Relaxed structures from a DFT study of interstitial Ni at the threading edge (a-type) dislocation in GaN (P63mc)

They can include metastable forms and reference structures, such as a clean host or a free molecule. Learned potentials proposed many of the starting structures, and made any amorphous part.

The defect in the dipole's cell (Ga340N340Ni), relaxed in r2SCAN:
681
Lattice="27.1075 0 -0.0001 1.6682 27.6389 -0.0003 0 0 10.3674" pbc="T T T"
Ga 19.433 0.19 0.003
Ga 16.029 0.364 0.004
Ga 26.202 0.353 0
Ga 2.506 0.542 0.001
Ga 12.638 0.554 0.002
Ga 5.902 0.703 0.001
Ga 9.258 0.711 0.001
Ga 17.807 2.958 -0.001
Ga 4.128 3.288 -0.001
Ga 7.588 3.473 0
Ga 19.644 11.188 0
Ga 16.771 17.055 0
Ga 13.772 17.252 0.001
Ga 10.726 17.38 0
Ga 21.323 19.356 0.038
Ga 18.438 19.799 0
Ga 15.407 19.985 0.004
Ga 12.323 20.116 0.002
Ga 9.202 20.175 0
Ga 20.446 22.516 0.026
Ga 14.061 22.813 0
Ga 10.835 22.903 0
Ga 22.783 25.028 0.007
Ga 19.27 25.25 0.014
Ga 26.268 25.249 0.001
Ga 2.569 25.447 -0.001
Ga 15.884 25.433 0.003
Ga 5.925 25.593 -0.001
Ga 9.238 25.644 0
Ga 12.544 25.586 0.001
Ni 21.308 21.109 1.8
N 21.16 8.382 1.947
N 24.296 8.402 1.946
N 18.034 8.451 1.948
N 27.41 8.518 1.944
N 14.945 8.602 1.946
N 3.34 8.739 1.938
N 11.933 8.822 1.934
N 6.167 9.148 1.892
N 9.12 9.206 1.884
N 19.647 11.198 1.94
N 22.711 11.159 1.938
N 25.768 11.242 1.936
N 16.617 11.35 1.941
N 1.663 11.459 1.936
N 13.628 11.564 1.938
N 4.593 11.776 1.922
N 10.695 11.84 1.921
N 7.637 11.93 1.916
N 21.191 13.932 1.93
N 24.23 13.948 1.925
N 18.185 14.088 1.936
N 27.213 14.179 1.932
N 15.21 14.322 1.94
N 3.067 14.462 1.931
N 12.232 14.541 1.935
N 6.104 14.631 1.93
N 9.185 14.655 1.931
N 22.729 16.613 1.905
N 19.728 16.79 1.928
N 25.679 16.878 1.923
N 16.78 17.078 1.942
N 1.53 17.175 1.933
N 13.781 17.273 1.941
N 4.565 17.35 1.936
N 7.646 17.421 1.938
N 10.732 17.393 1.94
N 21.333 19.298 1.906
N 24.127 19.526 1.894
N 18.425 19.821 1.942
N 27.029 19.883 1.924
N 15.399 20.002 1.945
N 2.967 20.059 1.937
N 12.321 20.124 1.946
N 6.073 20.157 1.942
N 9.203 20.179 1.945
N 24.955 22.467 1.939
N 20.361 22.628 1.939
N 28.228 22.686 1.947
N 4.371 22.832 1.95
N 19.432 0.168 1.973
N 22.788 0.158 1.968
N 16.022 0.345 1.967
N 26.2 0.317 1.964
N 2.504 0.508 1.964
N 12.637 0.526 1.967
N 5.901 0.681 1.969
N 9.257 0.692 1.97
N 17.807 2.936 1.964
N 21.123 2.878 1.962
N 24.441 2.914 1.962
N 0.71 3.056 1.962
N 14.44 3.096 1.963
N 4.128 3.254 1.967
N 11.038 3.293 1.968
N 7.587 3.464 1.981
N 19.513 5.633 1.957
N 22.765 5.616 1.956
N 16.247 5.727 1.959
N 26.038 5.681 1.958
N 2.258 5.836 1.962
N 12.931 5.9 1.962
N 5.675 6.109 1.974
N 9.519 6.176 1.971
N 17.257 22.655 1.954
N 14.047 22.809 1.955
N 7.607 22.905 1.953
N 10.83 22.897 1.954
N 22.766 25.007 1.983
N 26.267 25.216 1.965
N 19.257 25.255 1.976
N 2.571 25.417 1.959
N 15.878 25.413 1.965
N 5.924 25.571 1.96
N 9.237 25.627 1.962
N 12.542 25.569 1.963
Ga 19.456 2.024 2.593
Ga 22.785 2.014 2.592
Ga 16.085 2.18 2.594
Ga 26.159 2.153 2.593
Ga 2.457 2.342 2.595
Ga 12.698 2.366 2.596
Ga 5.887 2.535 2.599
Ga 9.285 2.55 2.598
Ga 21.134 4.722 2.592
Ga 17.859 4.781 2.592
Ga 24.414 4.757 2.591
Ga 0.628 4.888 2.592
Ga 14.545 4.93 2.592
Ga 4.019 5.085 2.598
Ga 11.16 5.13 2.596
Ga 7.573 5.324 2.635
Ga 19.576 7.473 2.593
Ga 22.735 7.456 2.592
Ga 25.892 7.518 2.592
Ga 16.437 7.566 2.593
Ga 1.908 7.657 2.594
Ga 13.343 7.72 2.593
Ga 4.937 7.871 2.595
Ga 10.346 7.929 2.591
Ga 21.17 10.215 2.592
Ga 24.264 10.235 2.591
Ga 18.089 10.288 2.593
Ga 15.052 10.443 2.592
Ga 27.335 10.353 2.591
Ga 3.235 10.576 2.588
Ga 12.062 10.658 2.587
Ga 6.152 10.943 2.587
Ga 9.147 10.987 2.586
Ga 19.65 13.022 2.591
Ga 22.716 12.98 2.588
Ga 25.781 13.065 2.587
Ga 16.632 13.185 2.591
Ga 1.668 13.296 2.586
Ga 13.651 13.406 2.588
Ga 4.628 13.588 2.588
Ga 10.68 13.647 2.59
Ga 7.649 13.726 2.589
Ga 21.19 15.739 2.584
Ga 24.268 15.751 2.58
Ga 18.178 15.912 2.587
Ga 27.24 16.01 2.583
Ga 15.218 16.164 2.59
Ga 3.094 16.289 2.587
Ga 6.121 16.448 2.589
Ga 12.224 16.364 2.591
Ga 9.182 16.471 2.59
Ga 22.783 18.381 2.581
Ga 19.754 18.599 2.595
Ga 25.675 18.701 2.577
Ga 16.845 18.921 2.59
Ga 1.495 19.01 2.584
Ga 13.824 19.105 2.592
Ga 4.544 19.177 2.588
Ga 7.642 19.246 2.59
Ga 10.747 19.22 2.591
Ga 23.593 21.245 2.603
Ga 18.777 21.641 2.602
Ga 26.679 21.687 2.578
Ga 15.603 21.829 2.587
Ga 2.788 21.881 2.582
Ga 6.007 21.986 2.586
Ga 9.215 22.01 2.589
Ga 12.413 21.955 2.589
Ga 20.94 24.308 2.604
Ga 24.602 24.268 2.591
Ga 17.514 24.481 2.586
Ga 28.032 24.503 2.585
Ga 14.168 24.641 2.59
Ga 4.284 24.661 2.587
Ga 7.592 24.74 2.589
Ga 10.874 24.732 2.59
Ga 22.778 26.897 2.592
Ga 19.347 27.077 2.593
Ga 26.201 27.051 2.592
Ga 2.509 27.246 2.591
Ga 15.955 27.247 2.594
Ga 5.902 27.41 2.592
Ga 12.582 27.412 2.593
Ga 9.247 27.471 2.593
Ga 7.66 8.441 2.716
N 21.135 4.735 4.55
N 24.412 4.775 4.549
N 19.579 7.473 4.54
N 22.734 7.457 4.539
N 25.886 7.518 4.537
N 16.447 7.56 4.538
N 1.893 7.65 4.532
N 13.367 7.706 4.531
N 4.909 7.848 4.524
N 10.387 7.899 4.519
N 7.668 8.149 4.511
N 21.169 10.207 4.534
N 24.268 10.227 4.532
N 18.084 10.275 4.534
N 27.342 10.34 4.531
N 15.048 10.424 4.533
N 3.247 10.557 4.527
N 12.057 10.638 4.526
N 6.171 10.897 4.506
N 9.136 10.947 4.501
N 19.64 13.008 4.528
N 22.719 12.97 4.526
N 25.793 13.053 4.524
N 16.619 13.166 4.531
N 1.688 13.275 4.526
N 13.637 13.383 4.531
N 4.648 13.563 4.52
N 10.668 13.624 4.521
N 7.653 13.704 4.516
N 21.182 15.723 4.516
N 24.271 15.747 4.511
N 18.166 15.898 4.525
N 27.252 15.992 4.521
N 15.208 16.141 4.533
N 3.109 16.268 4.525
N 12.214 16.346 4.531
N 6.129 16.432 4.526
N 9.18 16.456 4.528
N 22.736 18.389 4.486
N 19.758 18.596 4.513
N 25.653 18.685 4.505
N 16.855 18.901 4.533
N 1.491 18.992 4.527
N 13.826 19.091 4.538
N 4.545 19.167 4.532
N 7.643 19.239 4.535
N 10.747 19.211 4.537
N 23.524 21.287 4.504
N 26.665 21.693 4.538
N 15.632 21.822 4.549
N 2.785 21.885 4.541
N 6.007 21.99 4.543
N 9.219 22.013 4.545
N 12.424 21.955 4.547
N 19.454 2.043 4.558
N 22.786 2.036 4.557
N 16.089 2.2 4.556
N 26.16 2.186 4.554
N 2.458 2.377 4.558
N 12.7 2.393 4.56
N 5.889 2.559 4.567
N 9.285 2.57 4.568
N 17.861 4.795 4.55
N 0.624 4.913 4.55
N 14.554 4.947 4.551
N 4.016 5.113 4.56
N 11.167 5.153 4.559
N 7.581 5.334 4.593
N 18.857 21.611 4.553
N 20.959 24.276 4.567
N 24.592 24.313 4.56
N 17.525 24.486 4.559
N 28.027 24.531 4.551
N 4.283 24.682 4.55
N 10.877 24.745 4.552
N 14.175 24.653 4.555
N 7.593 24.756 4.551
N 22.773 26.913 4.567
N 19.358 27.09 4.561
N 26.201 27.088 4.557
N 2.51 27.281 4.554
N 15.959 27.27 4.559
N 5.905 27.437 4.557
N 12.583 27.433 4.559
N 9.249 27.492 4.558
Ga 24.079 19.581 5.132
Ga 24.888 22.455 5.141
Ga 19.434 0.193 5.188
Ga 22.792 0.186 5.184
Ga 16.026 0.368 5.191
Ga 26.202 0.352 5.184
Ga 2.506 0.542 5.184
Ga 12.638 0.554 5.187
Ga 5.902 0.703 5.185
Ga 9.258 0.711 5.185
Ga 21.123 2.897 5.183
Ga 24.444 2.939 5.182
Ga 17.806 2.959 5.183
Ga 0.71 3.088 5.182
Ga 14.443 3.121 5.183
Ga 4.128 3.288 5.183
Ga 11.039 3.325 5.182
Ga 7.588 3.473 5.184
Ga 19.515 5.642 5.181
Ga 22.764 5.627 5.18
Ga 16.252 5.736 5.178
Ga 26.034 5.694 5.178
Ga 2.252 5.851 5.175
Ga 12.939 5.909 5.172
Ga 5.676 6.133 5.171
Ga 9.513 6.208 5.167
Ga 18.036 8.444 5.183
Ga 21.16 8.379 5.182
Ga 24.295 8.399 5.182
Ga 27.407 8.51 5.182
Ga 14.951 8.586 5.182
Ga 3.335 8.72 5.181
Ga 11.945 8.799 5.179
Ga 6.204 9.092 5.162
Ga 9.097 9.151 5.157
Ga 19.643 11.186 5.184
Ga 22.714 11.15 5.183
Ga 25.776 11.232 5.182
Ga 16.609 11.332 5.183
Ga 1.675 11.44 5.179
Ga 13.62 11.541 5.18
Ga 4.617 11.748 5.175
Ga 10.678 11.812 5.175
Ga 7.641 11.905 5.173
Ga 21.189 13.918 5.183
Ga 24.238 13.944 5.182
Ga 18.174 14.07 5.185
Ga 27.229 14.164 5.177
Ga 15.195 14.297 5.182
Ga 3.088 14.44 5.178
Ga 12.217 14.518 5.181
Ga 6.114 14.615 5.178
Ga 9.18 14.639 5.179
Ga 22.728 16.615 5.185
Ga 19.723 16.763 5.191
Ga 25.684 16.874 5.171
Ga 16.769 17.054 5.185
Ga 1.541 17.155 5.176
Ga 4.572 17.336 5.18
Ga 13.771 17.252 5.186
Ga 7.647 17.41 5.182
Ga 10.726 17.38 5.184
Ga 18.434 19.787 5.203
Ga 27.002 19.866 5.172
Ga 15.408 19.983 5.19
Ga 2.956 20.05 5.18
Ga 12.324 20.116 5.187
Ga 6.07 20.153 5.182
Ga 9.202 20.175 5.184
Ga 17.287 22.657 5.204
Ga 28.211 22.694 5.169
Ga 4.366 22.843 5.179
Ga 14.062 22.812 5.187
Ga 7.607 22.914 5.182
Ga 10.835 22.903 5.184
Ga 22.79 25.035 5.199
Ga 26.266 25.246 5.184
Ga 19.259 25.266 5.205
Ga 2.568 25.446 5.182
Ga 15.883 25.433 5.189
Ga 5.924 25.592 5.183
Ga 9.238 25.643 5.184
Ga 12.544 25.586 5.185
Ga 21.316 19.26 5.305
Ga 20.401 22.572 5.293
N 26.2 0.317 7.147
N 2.505 0.509 7.147
N 17.807 2.934 7.148
N 21.122 2.877 7.146
N 24.44 2.913 7.146
N 0.71 3.056 7.146
N 14.442 3.093 7.148
N 19.513 5.633 7.141
N 22.764 5.616 7.14
N 16.248 5.727 7.143
N 26.037 5.681 7.141
N 2.257 5.836 7.146
N 12.932 5.899 7.146
N 21.16 8.383 7.131
N 24.295 8.404 7.13
N 18.034 8.453 7.132
N 27.409 8.52 7.128
N 14.945 8.602 7.13
N 3.339 8.739 7.121
N 11.934 8.822 7.117
N 6.167 9.149 7.075
N 9.12 9.206 7.068
N 19.648 11.202 7.124
N 22.711 11.163 7.122
N 25.766 11.248 7.121
N 16.618 11.353 7.126
N 1.662 11.46 7.119
N 13.628 11.564 7.122
N 4.593 11.776 7.106
N 10.695 11.84 7.104
N 7.637 11.93 7.1
N 21.192 13.941 7.114
N 24.224 13.966 7.112
N 18.188 14.097 7.122
N 27.211 14.182 7.115
N 15.21 14.322 7.124
N 3.066 14.462 7.115
N 12.232 14.54 7.118
N 6.103 14.631 7.114
N 9.184 14.655 7.115
N 22.716 16.656 7.098
N 19.733 16.812 7.115
N 25.675 16.881 7.103
N 16.778 17.079 7.126
N 1.528 17.174 7.116
N 4.564 17.35 7.12
N 13.78 17.272 7.125
N 7.645 17.421 7.122
N 10.732 17.393 7.124
N 21.308 19.529 7.103
N 24.115 19.533 7.053
N 18.411 19.819 7.124
N 27.02 19.881 7.112
N 15.399 19.999 7.13
N 2.964 20.059 7.121
N 12.321 20.124 7.13
N 6.072 20.157 7.126
N 9.203 20.179 7.129
N 20.487 22.481 7.122
N 24.969 22.48 7.104
N 17.286 22.64 7.146
N 28.238 22.691 7.125
N 4.374 22.833 7.133
N 14.057 22.804 7.14
N 7.609 22.905 7.136
N 10.834 22.896 7.138
N 26.27 25.216 7.149
N 2.572 25.419 7.142
N 15.883 25.406 7.149
N 5.925 25.571 7.143
N 9.238 25.626 7.146
N 12.544 25.567 7.147
N 19.433 0.162 7.156
N 22.785 0.153 7.154
N 16.028 0.337 7.153
N 12.639 0.524 7.151
N 5.901 0.681 7.153
N 9.258 0.691 7.154
N 4.128 3.254 7.151
N 11.039 3.292 7.152
N 7.587 3.463 7.165
N 5.674 6.109 7.157
N 9.519 6.176 7.155
N 22.773 24.992 7.169
N 19.266 25.231 7.161
Ga 22.699 18.461 7.737
Ga 18.883 21.621 7.742
Ga 19.456 2.019 7.777
Ga 22.783 2.01 7.775
Ga 16.088 2.174 7.778
Ga 26.158 2.153 7.776
Ga 2.457 2.343 7.779
Ga 12.7 2.364 7.779
Ga 5.887 2.535 7.783
Ga 9.286 2.549 7.782
Ga 21.134 4.721 7.775
Ga 17.859 4.779 7.775
Ga 24.413 4.756 7.775
Ga 0.628 4.889 7.776
Ga 14.546 4.928 7.775
Ga 4.019 5.085 7.782
Ga 11.161 5.129 7.779
Ga 7.573 5.324 7.818
Ga 19.576 7.474 7.777
Ga 22.735 7.456 7.776
Ga 25.891 7.518 7.776
Ga 16.437 7.566 7.777
Ga 1.907 7.658 7.778
Ga 13.344 7.719 7.777
Ga 4.937 7.871 7.779
Ga 10.346 7.929 7.775
Ga 21.17 10.217 7.776
Ga 24.263 10.238 7.775
Ga 18.09 10.29 7.777
Ga 15.053 10.444 7.776
Ga 27.332 10.356 7.775
Ga 3.234 10.577 7.772
Ga 12.063 10.658 7.771
Ga 6.151 10.943 7.771
Ga 9.147 10.987 7.769
Ga 19.651 13.028 7.774
Ga 22.715 12.986 7.772
Ga 25.775 13.074 7.771
Ga 16.634 13.19 7.774
Ga 1.666 13.297 7.769
Ga 13.652 13.405 7.772
Ga 4.627 13.589 7.772
Ga 10.68 13.647 7.773
Ga 7.649 13.726 7.772
Ga 21.188 15.752 7.769
Ga 24.252 15.776 7.767
Ga 18.185 15.927 7.773
Ga 27.236 16.012 7.766
Ga 15.22 16.164 7.774
Ga 3.093 16.289 7.77
Ga 6.12 16.448 7.773
Ga 12.224 16.364 7.775
Ga 9.182 16.471 7.774
Ga 19.796 18.656 7.751
Ga 25.661 18.693 7.76
Ga 16.851 18.922 7.778
Ga 1.491 19.009 7.768
Ga 13.825 19.105 7.776
Ga 4.542 19.177 7.771
Ga 7.642 19.246 7.773
Ga 10.748 19.22 7.775
Ga 26.711 21.693 7.762
Ga 15.625 21.825 7.77
Ga 2.795 21.882 7.766
Ga 6.009 21.986 7.77
Ga 9.217 22.009 7.772
Ga 12.419 21.954 7.773
Ga 20.943 24.208 7.764
Ga 24.603 24.276 7.777
Ga 17.523 24.465 7.771
Ga 28.035 24.506 7.77
Ga 14.172 24.637 7.773
Ga 4.285 24.662 7.771
Ga 7.592 24.74 7.773
Ga 10.875 24.732 7.774
Ga 22.771 26.883 7.776
Ga 19.356 27.056 7.779
Ga 26.201 27.051 7.774
Ga 2.51 27.247 7.775
Ga 15.959 27.242 7.777
Ga 5.903 27.411 7.775
Ga 12.583 27.41 7.777
Ga 9.248 27.471 7.776
Ga 7.66 8.441 7.9
Ga 23.783 21.199 7.852
N 22.734 18.412 9.649
N 19.454 2.041 9.742
N 22.786 2.035 9.74
N 16.091 2.198 9.74
N 26.16 2.187 9.737
N 2.458 2.377 9.741
N 12.701 2.393 9.743
N 21.135 4.735 9.733
N 17.862 4.794 9.734
N 24.412 4.775 9.733
N 0.624 4.913 9.734
N 14.554 4.946 9.734
N 4.016 5.113 9.743
N 11.168 5.153 9.743
N 19.579 7.473 9.724
N 22.734 7.458 9.723
N 25.885 7.519 9.721
N 16.447 7.56 9.721
N 1.892 7.651 9.716
N 13.367 7.706 9.715
N 4.909 7.848 9.707
N 10.387 7.899 9.702
N 7.668 8.149 9.695
N 21.169 10.208 9.717
N 24.267 10.229 9.716
N 18.085 10.276 9.718
N 27.341 10.341 9.714
N 15.048 10.424 9.717
N 3.247 10.557 9.71
N 12.057 10.638 9.71
N 6.171 10.897 9.689
N 9.137 10.947 9.685
N 19.642 13.011 9.712
N 22.718 12.972 9.709
N 25.791 13.056 9.707
N 16.621 13.169 9.715
N 1.688 13.274 9.709
N 13.638 13.383 9.714
N 4.648 13.563 9.704
N 10.668 13.624 9.704
N 7.653 13.704 9.7
N 21.182 15.73 9.7
N 24.267 15.755 9.695
N 18.172 15.905 9.71
N 27.253 15.99 9.704
N 15.209 16.142 9.717
N 3.11 16.268 9.709
N 12.214 16.346 9.715
N 6.13 16.432 9.71
N 9.18 16.456 9.711
N 19.764 18.611 9.681
N 25.658 18.681 9.688
N 16.854 18.902 9.723
N 1.495 18.991 9.709
N 13.825 19.09 9.722
N 4.546 19.166 9.716
N 7.644 19.239 9.718
N 10.747 19.211 9.721
N 23.595 21.278 9.682
N 18.841 21.618 9.71
N 26.683 21.697 9.721
N 15.628 21.823 9.733
N 2.79 21.886 9.724
N 6.009 21.99 9.726
N 9.219 22.013 9.728
N 12.423 21.955 9.73
N 20.962 24.256 9.736
N 24.596 24.312 9.746
N 17.525 24.489 9.745
N 28.03 24.531 9.735
N 4.284 24.683 9.734
N 10.877 24.746 9.736
N 14.175 24.654 9.739
N 7.594 24.756 9.735
N 19.361 27.081 9.746
N 26.202 27.089 9.74
N 2.511 27.282 9.738
N 15.959 27.27 9.742
N 5.905 27.438 9.741
N 12.583 27.433 9.743
N 9.249 27.492 9.742
N 5.889 2.559 9.751
N 9.285 2.57 9.752
N 7.582 5.334 9.776
N 22.772 26.909 9.751
Ga 6.204 9.092 10.346
Ga 9.097 9.151 10.34
Ga 24.089 19.561 10.347
Ga 22.791 0.184 10.366
Ga 21.123 2.896 10.366
Ga 24.443 2.939 10.365
Ga 0.71 3.088 10.366
Ga 14.444 3.119 10.366
Ga 11.039 3.325 10.365
Ga 19.515 5.642 10.364
Ga 22.764 5.627 10.364
Ga 16.253 5.736 10.362
Ga 26.034 5.695 10.362
Ga 2.251 5.851 10.359
Ga 12.939 5.909 10.356
Ga 5.676 6.133 10.355
Ga 9.513 6.208 10.351
Ga 18.036 8.444 10.366
Ga 21.16 8.38 10.366
Ga 24.295 8.4 10.365
Ga 27.407 8.511 10.365
Ga 14.952 8.587 10.365
Ga 3.335 8.72 10.365
Ga 11.945 8.799 10.362
Ga 22.713 11.152 10.366
Ga 25.776 11.234 10.365
Ga 16.61 11.333 10.366
Ga 1.675 11.44 10.363
Ga 13.62 11.541 10.363
Ga 4.617 11.748 10.358
Ga 10.679 11.812 10.359
Ga 7.641 11.905 10.357
Ga 21.189 13.924 10.366
Ga 24.236 13.95 10.362
Ga 18.177 14.075 10.366
Ga 27.229 14.163 10.361
Ga 15.196 14.297 10.365
Ga 3.088 14.44 10.361
Ga 12.217 14.518 10.365
Ga 6.114 14.615 10.362
Ga 9.18 14.639 10.363
Ga 22.722 16.639 10.356
Ga 19.73 16.786 10.364
Ga 25.687 16.871 10.358
Ga 1.541 17.155 10.36
Ga 4.572 17.336 10.364
Ga 7.647 17.41 10.365
Ga 27.007 19.866 10.354
Ga 2.958 20.05 10.363
Ga 6.071 20.153 10.366
Ga 24.917 22.465 10.353
Ga 17.292 22.655 10.364
Ga 28.221 22.696 10.36
Ga 4.369 22.844 10.364
Ga 7.607 22.914 10.366
